Q: What does VASP (PBE, half hole) give for the silicon dimer functionalized with HO– (left) and –CH₃ (right) at a strain of +1.5%?
A: The Si 2p core-level shift of the left atom is 0.90 eV.

Task: estimate the VASP (PBE, half hole) result for the silicon dimer terminated by H₃CO– (left) and –Br (right) at a strain of +1.5%.
Answer: Si 2p core-level shift of the left atom 0.75 eV and 2p core-level shift (CLS) of the right-hand silicon atom 0.59 eV

Q: What does VASP (PBE, half hole) give for the dimerized H₃C–Si(O)(O)–Si–H surface strained by +0.5%?
A: The Si 2p core-level shift of the left atom is 2.38 eV and the 2p core-level shift (CLS) of the right-hand silicon atom is 0.42 eV.

Q: What does r²SCAN ΔSCF with a full core hole give for H3CO–Si–Si–NH2 dimers at +1% strain?
A: The Si 2p core-level shift of the left atom is 0.75 eV and the 2p core-level shift (CLS) of the right-hand silicon atom is 0.51 eV.

Task: estimate the VASP (PBE, half hole) result for the silicon dimer functionalized with HO– (left) and –CCH (right) at a strain of −0.5%.
Answer: Si 2p core-level shift of the left atom 0.90 eV and 2p core-level shift (CLS) of the right-hand silicon atom 0.58 eV

Q: What does r²SCAN ΔSCF with a full core hole give for the silicon dimer functionalized with H₂N– (left) and –NH₂ (right) at a strain of +1.5%?
A: The Si 2p core-level shift of the left atom is 0.53 eV and the 2p core-level shift (CLS) of the right-hand silicon atom is 0.48 eV.

Q: What does VASP (PBE, half hole) give for the H₂N–Si(CH₂)–O–Si–F surface dimer under +0.5% strain?
A: The Si 2p core-level shift of the left atom is 1.37 eV and the 2p core-level shift (CLS) of the right-hand silicon atom is 2.00 eV.

Q: What does r²SCAN ΔSCF with a full core hole give for the H–Si–Si–CCH surface dimer under −0.5% strain?
A: The Si 2p core-level shift of the left atom is 0.24 eV and the 2p core-level shift (CLS) of the right-hand silicon atom is 0.52 eV.

Q: What does Quantum ESPRESSO (PBE, equivalent core) give for H2N–Si–CH2–Si–CCH dimers?
A: The Si 2p core-level shift of the left atom is 0.69 eV and the 2p core-level shift (CLS) of the right-hand silicon atom is 0.86 eV.

Task: estimate the VASP (PBE, half hole) result for F–Si–Si–H dimers at −1.6% strain.
Answer: Si 2p core-level shift of the left atom 1.13 eV and 2p core-level shift (CLS) of the right-hand silicon atom 0.24 eV

Q: What does Quantum ESPRESSO (PBE, equivalent core) give for the H₃C–Si(O)–Si–OCH₃ surface dimer under +1% strain?
A: The Si 2p core-level shift of the left atom is 0.56 eV and the 2p core-level shift (CLS) of the right-hand silicon atom is 0.65 eV.

Q: What does Quantum ESPRESSO (PBE, equivalent core) give for a −0.5% strained surface of H₂N–Si–O–Si(O)–OH dimers?
A: The Si 2p core-level shift of the left atom is 1.56 eV and the 2p core-level shift (CLS) of the right-hand silicon atom is 2.35 eV.

Task: estimate the VASP (PBE, half hole) result for the HO-Si(O)(O)-Si-CH₃ dimer structure.
Answer: Si 2p core-level shift of the left atom 2.85 eV and 2p core-level shift (CLS) of the right-hand silicon atom 0.54 eV

Task: estimate the r²SCAN ΔSCF with a full core hole result for the Cl–Si–Si–CH₃ surface dimer under +1% strain.
Answer: Si 2p core-level shift of the left atom 0.82 eV